Calculated properties

Task: estimate the PBEsol result for PbGe2 in Cm.
Answer: mean atomic volume 28.4 A^3/atom